Ge3SbO8 (Immm, no. 71) / r2SCAN meta-GGA / net transport spin polarization along the majority-spin direction: 0.00 % / lowest intraband plasma frequency over all polarization directions: 2.33 eV / max. eigenvalue of the ω_p tensor: 3.48 eV / product of bulk resistivity and electron mean free path: 31.5 10⁻¹⁶ Ω m² / resistivity times electron mean free path along the axis where the product is smallest: 24.7 10⁻¹⁶ Ω m² / worst-axis ρλ product: 44.0 10⁻¹⁶ Ω m²
Ni8CuF24 (P1, no. 1) / r2SCAN meta-GGA / highest magnetic moment on any atom: 1.50 μ_B / net magnetization: 0.29 T / energetic preference for ferromagnetism over the lowest-lying alternative ordering: -3 meV per magnetic atom
Hg2Cu2AsI3 (P-4m2, no. 115) / r2SCAN meta-GGA / computed energy band gap: 0.1 eV
SrC3Br (P21/m, no. 11) / r2SCAN meta-GGA / shear modulus G: 57 GPa / modulus of elasticity: 136 GPa
IrCoSe3 (P21/c, no. 14), (102) surface plane, spin-unpolarized / r2SCAN+rVV10 / electron work function: 5.1 eV
V2TiCr2O10 (Pm, no. 6) / r2SCAN+U / formation enthalpy: -2.5 eV/atom
InPtK3 (P-6m2, no. 187) / r2SCAN meta-GGA / computed energy band gap: 0.0 eV
Tc2TaTi (Fm-3m, no. 225) / r2SCAN meta-GGA / shear modulus G: 106 GPa / modulus of elasticity: 279 GPa
HfGeAs (P4/nmm, no. 129) / phonons alone in r2SCAN, at 300 K / r2SCAN electron mean free path at 300 K: 8.6 nm
Sn2Na4Sb2IBr (R3m, no. 160), temperature: 600, bands: hse06, carriers: electrons, doping: 19 / derived from AMSET without the carriers' screening of phonons (r2SCAN's bands fitted to HSE06's, with spin-orbit coupling), and from the phonons' Boltzmann equation (r2SCAN+rVV10) / peak n-type ZT at 600 K with the lattice thermal conductivity scaled from 300 K: 1.36
Bi7Te (C2/m, no. 12), spin-unpolarized / r2SCAN+rVV10 / crystal density: 9.36 g/cc / cohesive energy (E_coh): 2.53 eV/atom / DOS at the Fermi level: 0.163 per eV per atom
CaRe2O8 (P213) / r2SCAN meta-GGA / crystal density: 4.02 g/cc / energy relative to the most stable decomposition products: 6 meV/atom / cohesive energy (E_coh): 5.78 eV/atom; vs measured: CaRe2O8 (phase not stated): density 4.94 g/cm³
TaMnCu6S8 (P-4m2, no. 115) / r2SCAN meta-GGA (remark: the magnetic order is undecided) / magnetic moment per atom: 0.1 μB per atom
Ni2SbTe2 (P63/mmc, no. 194) / r2SCAN meta-GGA / magnetic moment per atom: 0.0 μB per atom
Sr2Te7O16 (P1, no. 1) / HSE06 hybrid DFT / computed smallest direct band-gap energy E_g,dir: 4.26 eV / computed band gap with SOC: 4.01 eV
Cd4NaO4 (I4/m, no. 87) / DFT (PBEsol) / formation enthalpy: -1.0 eV/atom
Pt3NaO6 (Cmmm, no. 65) / DFT (PBEsol) / crystal density: 10.19 g/cc / energy relative to the most stable decomposition products: -29 meV/atom / DOS at the Fermi level: 0.33 per eV per atom
Ni2Nb5B5 (Cmcm, no. 63), (041) surface plane, spin-unpolarized / r2SCAN meta-GGA / specific surface energy: 3.4 J/m^2
Sn2Na2Rb2Sb2BrCl (P-3m1, no. 164) / derived from AMSET without the carriers' screening of phonons (r2SCAN's bands fitted to HSE06's, with spin-orbit coupling), and from the phonons' Boltzmann equation (r2SCAN+rVV10) / peak n-type ZT at 600 K with the lattice thermal conductivity scaled from 300 K: 1.33
TiHfZn2N4 (Pc, no. 7), (001) surface plane / r2SCAN meta-GGA / specific surface energy: 1.8 J/m^2
Sr7Ge5N4 (P21/m) / r2SCAN+rVV10 / formation enthalpy: -0.8 eV/atom
Au3GdO6 (C2/c, no. 15) / HSE06, on the structure from r2SCAN, of the electrons alone, at long wavelengths / HSE06 birefringence: 0.283 / refractive index from the HSE06 hybrid functional: 2.399
Bi2O2ICl (Pmma, no. 51) / r2SCAN+rVV10 / shear modulus G: 16 GPa / modulus of elasticity: 41 GPa
PbBa2SbO6 (R-3, no. 148) / r2SCAN+rVV10 / intraband plasma frequency for a-axis polarisation: 2.86 eV / plasma frequency for light polarized along b: 2.86 eV / ω_p (E ∥ c): 2.87 eV / max. eigenvalue of the ω_p tensor: 2.87 eV